Computed values

Calculations on the Br3 Cs1 Pb1 (100) surface [Cmcm, orthorhombic] (8.9 Å thick film) with DFT-HSE06 yield an electron affinity of 2.49 eV.
With HSE06+D3, we obtain for a 2D form of S1 Se1 Si1 [P21/c, monoclinic] (2-layer-thick film) an electron affinity of 2.94 eV.
With DFT-r2SCAN, we obtain for the rock salt SrS (001) surface (14.9 Å thick film) an electron affinity of 1.83 eV.
Calculations on the Ba1 Ge1 Li2 O4 (100) surface [I-42m, tetragonal] (10.8 Å thick film) with DFT-PBEsol yield an electron affinity of 2.83 eV.
With r2SCAN-L, we obtain for the (101) surface of LaTeSe2O [P4/nmm] (7.9 Å film) an electron affinity of 3.93 eV.
Calculations on the Cd1 S1 Se4 Zn4 (100) surface [I-4m2, tetragonal] (4.0 Å thick film) with DFT (LDA) yield an electron affinity of 3.60 eV.
Calculations on the Cd1 Ge1 O3 (001) surface [C2/c, monoclinic] (5.3 Å thick film) with DFT-r2SCAN yield an electron affinity of 4.38 eV.
In experiments on BaO (Fm-3m), the electron affinity is 0.6 eV (approximate, oxide cathode, photoemission and absorption thresholds). With DFT-HSE06, we obtain for the (10-10) surface of NiAs-type BaO [P63/mmc] (16.2 Å film) (remark: doubtful) an electron affinity of 0.63 eV.
With DFT-r2SCAN, we obtain for the Cs1 P2 Rb1 Zn2 (11-20) surface [P-3m1, trigonal] (6.1 Å thick film) an electron affinity of 2.15 eV.
Calculations on the ordered Bi2S1.5Se1.5 (010) surface [Pmc21, orthorhombic] (11.5 Å thick film) with DFT-r2SCAN yield an electron affinity of 4.16 eV.
With r2SCAN+D4, we obtain for the (10-10) surface of Sr2CdO3 [P-3m1] (12.3 Å film) an electron affinity of 2.13 eV.
Calculations on the Ce1 Cl1 Te1 (100) surface [P4/nmm, tetragonal] (4.4 Å thick film) with DFT-PBEsol yield an electron affinity of 4.38 eV.
Calculations on the Bi1 Pt1 S1 (001) surface [P213, cubic] (6.3 Å thick film) with DFT-HSE06 yield an electron affinity of 4.19 eV.
Calculations on the ordered Cd0.5Zn0.5Te (110) surface [Pmc21, orthorhombic] (11.5 Å thick film) with DFT-PBEsol yield an electron affinity of 3.82 eV.
Calculations on the Ge5 Sn1 (001) surface [P21/m, monoclinic] (film thickness: 10.1 Å, termination: H) with r2SCAN+rVV10 yield an electron affinity of 4.28 eV.
With DFT-HSE06, we obtain for the Ge1 O6 Ti2 (001) surface [C2/c, monoclinic] (10.1 Å thick film) an electron affinity of 4.04 eV.